α-cristobalite SiO2(101) surface with 4.9 single silanol groups per nm², band of the rock of SiH3 bonded to O (2 modes per cell) at the reacting site after the step Hf-O-H* + SiH3(NiPr2) → Hf-O-SiH3* + HNiPr2 (earlier: HfCl4 binds at O-H and loses Cl as HCl, then H2O replaces the grafted group's Cl with OH, releasing HCl (three times)), computational cell 1.6 nm² in area by rev-vdW-DF2 (remark: not checked against measurements; the product may have lower forms) → per-cell infrared absorption intensity for light polarized normal to the surface 27 km/mol
otherwise H-covered Si(001)-2×1, band of the Ge-H stretch of GeH bonded to two Si (one mode per cell) at the reacting site after the step Cl* + H* → HCl(g) (with both atoms from the first of two neighbouring top atoms that aren't dimerised (SiH-Cl and GeH-H); each site atom also has an outer H), 2.4 nm² cell by rev-vdW-DF2 (remark: not checked against measurements; the product may have lower forms) → per-cell infrared absorption intensity for light polarized normal to the surface 23 km/mol
(0001) surface of β-Si3N4 bearing 6.0 NH2 and 6.0 NH per square nanometer, band of the rock of CH3 bonded to N (the 3rd highest in wavenumber of 4 such; one mode per cell) at the reacting site after the step N-H* + SiMe3(NMe2) → N-SiMe2(NMe2)* + CH4, computational cell 1.5 nm² in area by PBEsol (remark: not checked against measurements; the product may have lower forms; rough, from few k-points) → IR intensity per cell summed over both in-plane directions 0.2 km/mol
hydroxylated monoclinic HfO2(001), with 7.6 bridging OH per nm², band of the bend of OH bonded to two Hf (the highest in wavenumber of 3 such; 2 modes per cell) at the reacting site before the step O-H* + SiMe3(NMe2) → O-SiMe3* + HNMe2, 1.1 nm² cell by rev-vdW-DF2 (remark: not checked against measurements) → per-cell infrared absorption intensity for light polarized normal to the surface 1.2 km/mol
a-InGaZnO4 with 6.9 surface OH sites per nm², band of the bend of OH bonded to In and Zn (mixed with the bend of OH bonded to two Zn; the lower in wavenumber of 2 such; one mode per cell), computational cell 1.2 nm² in area by rev-vdW-DF2 (remark: not checked against measurements; one small patch, and a learned potential made the glass) → per-cell infrared absorption intensity for light polarized normal to the surface 40 km/mol
hydroxylated alpha-Al2O3 (0001) carrying 15.3 × 10¹⁴ bridging OH/cm², band of the O-H stretch of OH bonded to two Al (the higher in wavenumber of 2 such; 2 modes per cell) at the reacting site before the step O-H* + MoOCl4 → O-MoOCl3* + HCl, computational cell 1.4 nm² in area by r2SCAN+rVV10 (remark: not checked against measurements) → per-cell infrared absorption intensity for light polarized normal to the surface 25 km/mol
Ge(100)-(2×1) with 0.5 ML OH and 0.5 ML H (one of each on every dimer, OH all on one side of the row), band of the Hf-Cl stretch of Cl bonded to Hf (the higher in wavenumber of 2 such; one mode per cell) at the reacting site after the step O-H* + HfCl4 → O-HfCl3* + HCl, computational cell 1.3 nm² in area by PBEsol (remark: not checked against measurements; the product may have lower forms; rough, from few k-points) → IR intensity per cell summed over both in-plane directions 30 km/mol
bare ruthenium (0001) substrate, band of the skeletal bend at N bonded to two C and two Ru (mixed with the skeletal bend at Ru bonded to N and 9 Ru; the 3rd highest in wavenumber of 3 such; one mode per cell) at the reacting site before the step NMe2* + H* → HNMe2 (earlier: HNMe2 dissociates at a bond to H), computational cell 1.0 nm² in area by r2SCAN+rVV10 (remark: not checked against measurements) → per-cell infrared absorption intensity for light polarized normal to the surface 0.0 km/mol